Calculated properties

amorphous InGaZnO4 with a surface OH density of 6.9 nm⁻², band of the In-O stretch of OH bonded to Al and In (mixed with the skeletal bend at Al bonded to two C and two O; one mode per cell) at the reacting site after the step O-H* + AlMe3 → O-AlMe2* + CH4, 1.2 nm² cell; rev-vdW-DF2 (remark: one small patch, and a learned potential made the glass; the product may have lower forms); mean internuclear distance r of the bonds taking part in the stretch 2.200 angstrom
rearranged form of bare monoclinic HfO2(001), then modified (O replaced by 2 Cl: 5.7 per nm²), recoil ejection of HfCl2 from the surface, kick along the outward normal to the group HfCl2 as a whole, which has 1 Hf-O and 2 Hf-Cl bonds to the surface and whose Hf lies 1.98 Å below the highest atom, 1.06 nm² cell at 0 K; r2SCAN molecular dynamics (remark: not checked against measurements; may be off, as the trajectory didn't conserve energy well; the threshold for a recoil of one of its atoms alone could be quite different); recoil energy threshold for removal of Hf as HfCl4 3.91 eV
ordered Sc0.125Al0.875N (Cm, monoclinic), B_{N}, an ordered alloy, on the 2a site with 4 Al neighbours at a mean 1.94 Å; G0W0 from r2SCAN + r2SCAN relaxation energies (remark: an unsure finite-size correction; the host's gap may be too narrow; not converged with the cell's size; not checked against measurements); (+6/+5) defect level above the top of the valence band 1.01 eV; (+5/+4) defect level above the top of the valence band 1.24 eV
Mo(N(CH3)2)4 adsorbed on Si-terminated tetragonal MoSi2(112) precovered with 4.8 I per nm², 1.65 nm² cell; optB88-vdW//rev-vdW-DF2 (remark: the same calculation in rev-vdW-DF2 missed its lab check on clean surfaces; includes a transfer of charge that depends on the cell, and is probably overstated); energy of adsorption (negative = exothermic) -1.82 eV
α-quartz germania (P3121, trigonal), nearest-neighbor Al_{Ge}–H_{i} pair, in its lowest form at each charge; DD-r2SCAN (remark: not checked against measurements); relaxation volume at charge +1, Fermi level at the top of the valence band 3.0 Å3; Ω_rel for q = +1 with EF at the conduction-band minimum 10.6 Å3
bare Ni(111), ordered monolayer of the thiol C6H6S (R-SH → RS* + ½ H2, R = phenyl), 3.21 molecules per nm², 1 per cell; optB88-vdW on rev-vdW-DF2 geometries (remark: not checked against measurements; uncertain by about 0.2 μB; a ring has leant over, and binds through its carbons); ΔM_spin of the FM slab upon adsorption -1.1 μB per molecule
Si–Ge scission in SiGe by F⁻(aq) with NH4⁺(aq) (cluster model: SiH2(OH)-GeH3), 3 further explicit waters, etchant at 1 mol/L, its parts already together, associative path; LC-ωPBE-D3(BJ)/SMD//B3LYP-D4 (remark: this method missed its lab check; the change with temperature is unreliable; ωB97M-V's barriers for Ge and SiGe are far above those from measured etch rates); log₁₀(k_TST/s⁻¹) per bond (80 °C, [preassociated etchant] = 1 M) 2.5
Ta2O5 (amorphous), one Kr atom; transition-state theory on rev-vdW-DF2 on r2SCAN+rVV10 geometries (remark: not checked against measurements; a learned potential made the glass; uncertain by an order of magnitude or more; a real film may be far more permeable; in some cells one of the path's saddles is unconfirmed, so the barrier may be too low, or the energy may include a settling of the glass); log10 permeability in mol/(m s Pa) at 25 °C (dilute-gas limit, median of 5 cells) -79.6; log10 permeability in mol/(m s Pa) at 200 °C (dilute-gas limit, median of 5 cells) -55.6; log10 permeability in mol/(m s Pa) at 400 °C (dilute-gas limit, median of 5 cells) -43.4
Pd2Si (palladium silicide) (P-62m, hexagonal), Hf_{Si}, the lowest of the inequivalent sites; optB86b-vdW on r2SCAN geometries (remark: not checked against measurements); heat of solution of hafnium (references: bulk Hf and bulk Si) 0.29 eV
Ru substituting for Si at the (101) twin boundary in C54 TiSi2, 1.24 solute atoms per nm², with a the shortest axis and c the longest; RPBE (remark: not checked against measurements); E_seg (best site, relative to the matching site in bulk TiSi2, negative if bound) -0.95 eV
Ga_Mg-doped MgZnO2 (Pmc21) at 12.5% site fraction, 2.6×10²¹ Ga/cm³, ordered alloy, periodic array of neutral dopants, at the undoped r2SCAN lattice, no spin-orbit coupling; HSE06 on r2SCAN geometries (remark: not checked against measurements); εF − εc 1.674 eV
β-Si3N4(0001) with 6.0 OH and 6.0 NH per nm², band of the antisymmetric Si-N stretch of NH bonded to two Si (mixed with the Si-O stretch of OH bonded to Si; one mode per cell) at the reacting site before the step O-H* + HfCl4 → O-HfCl3* + HCl, 1.5 nm² cell; HSE06-D3(BJ); mean internuclear distance r of the bonds taking part in the stretch 1.716 angstrom
3C-silicon carbide, Ni_{i}, charge +1, 1 unpaired electron, no free-carrier scattering; PBEsol (partly with r2SCAN force constants) + T-matrix and Boltzmann transport (remark: the same calculation in r2SCAN missed its lab check on dopants that give free carriers; the defect's scattering is probably a little low; leaves out scattering by the defect's spin or reorientation; may not be converged in the phonon mesh; rough, as it's largely extrapolated to long waves; sensitive to a small gap between the defect's levels); κph (T = 300 K, n_def = 1 × 10²¹ cm⁻³) 68.6 W/(m·K)
gas-phase dissociative ionization e⁻ + PH(NEtMe)2 → P(NEtMe)2 + H⁺ + 2 e⁻; PBE0-D3(BJ)//ωB97X-D3(BJ) (remark: not checked against measurements); Eth (thermochemical, 0 K) 16.73 eV
aqueous conversion of [Zr(H3SiO4)(OH)2(H2O)3]⁺ (distorted octahedral, singlet, ligand bound by 1 O, protonated at O ×3) to [Zr(H3SiO4)(OH)2(H2O)5]⁺ (dodecahedral, singlet, ligand bound by 1 O, protonated at O ×3), balanced by liquid water; ligand, in any protonation state: silicate; ωB97M-V/SMD//B3LYP-D4 with no outer waters (remark: not checked against measurements); change in standard Gibbs free energy at 25 °C 37.6 kJ/mol
an O vacancy near the interface of orthorhombic Hf0.5Zr0.5O2(100) on amorphous SiO2, 3.0 Å into the orthorhombic Hf0.5Zr0.5O2 from interface 1, total charge +2, reaction: H in the O vacancy + H on a nearby anion → the vacancy + H2; HSE06 (remark: one path at one site in one model; not checked against measurements); reverse activation energy 0.35 eV
germanium-silicon bond oxidation by an aqueous etchant of H2O2 plus HCl in the Ge(SiH3)2(OH)-SiH3 cluster used to model SiGe, 3 further explicit waters, etchant at 1 mol/L, its parts already together, an alternative to the lowest path found, multistep oxidation; ωB97M-V/C-PCM//B3LYP-D4 (remark: this method missed its lab check; ωB97M-V's barriers for Ge and SiGe are far above those from measured etch rates); largest free energy barrier at 25 °C measured from the reactants or any preceding minimum 88.1 kJ/mol
non-crystalline In-Ga oxide of metal composition In:Ga = 1:2, O atom (bonded to 2 In and 1 Ga at 1.79 to 2.23 Å), defect-free, quenched sample 4; HSE06 on r2SCAN geometries (remark: such values missed their lab check; a learned potential made the glass); ¹⁷O quadrupole coupling constant (C_Q) 5.63 MHz
the reaction Hf(N(CH3)2)4* + H* → Hf(N(CH3)2)3* + HN(CH3)2* on Si-terminated HfSi(210) (axes b < c < a); rev-vdW-DF2 (remark: this method missed its lab check; the saddle is only one stage's, and another may be higher; DFT didn't follow the whole path); activation energy Ea (reference: reactants adsorbed separately) 1.03 eV
amorphous In-Ga oxide (In:Ga = 1:5), O atom (bonded to 3 Ga; 3.67 Å from the defect) at an O vacancy (charge 0; the missing O was bonded to 2 In and 2 Ga; nearest metals Ga at 1.0 Å, Ga at 2.2 Å, In at 2.2 Å, In at 2.8 Å and Ga at 3.2 Å); r²SCAN (remark: not checked against measurements; a learned potential made the glass; with the core hole its sign may differ); initial-state chemical shift of the O 1s binding energy from its mean in the defect-free film -0.04 eV; O 1s binding energy shift in the initial-state approximation, relative to the same atom without the defect -0.31 eV
In-Ga-Zn oxide (amorphous, 1:3:6 metal atomic ratio), Ga atom (neighbours O at 1.81, 1.90 and 1.90 Å; nearest metal Ga at 2.93 Å; 2.23 Å from the defect) with the most spin in its sphere at an O vacancy holding one H (charge 0; as H on metal; the missing O was bonded to 1 Ga and 3 Zn; nearest metals Zn at 1.8 Å, Zn at 2.0 Å, Ga at 2.2 Å, Zn at 2.5 Å and Zn at 3.2 Å); r²SCAN (remark: a learned potential made the glass; this form is never the stable one in HSE06); s-channel spin population in the atom's projector augmented-wave sphere 0.113 electrons; on-site p spin magnetisation within the PAW radius 0.094 electrons; atomic d spin population ρd within the PAW radius 0.008 electrons
monoclinic (P21/c) ZrO2 with S on 1.56% of the anion sites, stress-free, Zr32O63S cell; HSE06 (remark: not checked against measurements); min(apc, bpc, cpc) 5.154 angstrom; intermediate pseudo-cubic cell parameter 5.239 angstrom; longest pseudocubic lattice parameter 5.290 angstrom
wurtzite aluminum nitride (P63mc, hexagonal), nearest-neighbor B_{Al}–Y_{Al} pair, charge -1, spin 1/2, about Cs symmetry, nucleus: Al with 4 N at 1.89 to 1.92 Å, 3.13 Å from the atom with the most spin, mean of 2 alike; HSE06; ²⁷Al quadrupolar coupling constant -2.41 MHz; EFG asymmetry parameter η 0.86; net spin within the atom's Voronoi cell 0.017 electrons; net s-electron spin within the atom's projector augmented-wave sphere 0.004 electrons; spin-up minus spin-down p occupation in the atom's PAW sphere 0.004 electrons; Nd↑ − Nd↓ in the atom's PAW sphere 0.002 electrons
bare (101) surface of anatase TiO2, surface O atom (bonded to 2 Ti, and to Al of the adsorbate; 0.1 Å above the adsorbate-free surface's top heavy atom; one of 2 alike) beside the adsorbed product of the step AlMe2* → AlMe* + Me* (earlier: AlMe3 monomer dissociates at its bond to Me), coverage 0.86 per nm²; r2SCAN ΔSCF on r2SCAN+rVV10 geometries (remark: its lab check passed, but had no case like this; the product may have lower forms); O 1s core-level binding energy (CLBE, from the surface's pre-adsorption vacuum level, aligned to one measured peak) 535.90 eV; O 1s chemical shift referenced to the substrate's own O 1s line 0.32 eV; O 1s XPS shift due to initial-state effects, measured from the substrate's own peak -0.25 eV; final-state (screening) contribution to the O 1s binding energy shift from the substrate line 0.57 eV
non-crystalline In-Ga oxide of metal composition In:Ga = 2:1, O atom (bonded to 4 In at 2.11 to 2.18 Å) (the higher in coupling of 2 such), defect-free, quenched sample 5; r²SCAN (remark: such values missed their lab check; a learned potential made the glass); ¹⁷O quadrupole coupling constant (C_Q) 2.71 MHz; EFG asymmetry parameter η 0.26
In-Ga-Zn oxide (amorphous, 2:1:2 metal atomic ratio), O atom (bonded to 2 In and 2 Zn at 1.99 to 2.21 Å), defect-free, quenched sample 5; HSE06 on r2SCAN geometries (remark: such values missed their lab check; a learned potential made the glass); ¹⁷O quadrupole coupling constant (C_Q) 2.46 MHz
Mo2C (Pbcn), In on C's site; optB86b-vdW on r2SCAN geometries (remark: not checked against measurements); In impurity formation energy, referenced to bulk In and diamond 7.67 eV
the reaction CH3CH2CH3* → CH3CH2CH2* + H* on Si-terminated Mo5Si3(110); RPBE//rev-vdW-DF2 (remark: the reactant is unbound in this method, so this means little); activation energy from the adsorbed reactant 1.40 eV
the aqueous cleavage of the Ta-O bond of TaO(OH)2-OTaO(OH)2 (a cluster model of Ta2O5) by F⁻, 2 further explicit waters, etchant at 1 mol/L, a path on which the metal first binds the new group; ωB97M-V/SMD//B3LYP-D4 (remark: this method missed its lab check; includes the metal's uptake of water; the metal may hold too few waters; forms with a further bridge, which can be much lower, were left out); Gibbs free energy of the reactant complex relative to the separated reactants at 25 °C -52.5 kJ/mol; G_rel of the 1st TS (forming Ta–F bond, 25 °C, zero at separated reactants) -41.2 kJ/mol; Gibbs free energy change from the separated reactants to the bond-intact intermediate bearing a new non-water ligand on the metal center at 25 °C -96.1 kJ/mol; relative free energy of the product complex (PC) at 25 °C, with the sum of the isolated reactants set to zero -52.8 kJ/mol
In-Ga-Zn oxide (amorphous, 3:2:1 metal atomic ratio), In atom (bonded to 5 O; 2.74 Å from the defect) at interstitial H (charge -1; as a hydroxyl; nearest metals Zn at 2.4 Å, Zn at 2.6 Å, Ga at 2.7 Å, In at 2.7 Å and In at 3.0 Å); r²SCAN (remark: such values missed their lab check, which had only other elements; a learned potential made the glass; metals trap two of the electrons, and in HSE06 such forms are almost never as stable as charge +1; includes a lasting rearrangement of the glass; the sign means little, as η is near 1); ¹¹⁵In quadrupole coupling C_Q (eQV_zz/h) -111 MHz; EFG asymmetry parameter η 0.93
AlN with dual cation substitution by Ca (16.7%) and Ti (16.7%) in the layered-hexagonal (h-BN-type) phase, layers held planar, clamped to the wurtzite phase's (0001) plane at -2% biaxial strain, one quasi-random Al32Ca8Ti8N48 cell; GGA-PBEsol (remark: not checked against measurements); unit-cell edge length a 3.190 angstrom; c-axis length 4.602 angstrom
wurtzite CdSe (P63mc) with I on 6.25% of the Se sites (1.1×10²¹ cm⁻³), periodic array of neutral dopants, at the undoped r2SCAN+rVV10 lattice, no spin-orbit coupling; r²SCAN (remark: the same calculation in HSE06 missed its lab check); calculated band gap change of the undoped host at the same electron concentration in a jellium background -0.033 eV; optical bandgap increase of the undoped host with as many excess electrons in a homogeneous neutralizing background 1.533 eV; m*e,opt of the undoped host at matched carrier density with jellium compensation 0.469 mₑ; unscreened free-carrier plasma energy of the undoped crystal with as many electrons and a uniform neutralising background 1.80 eV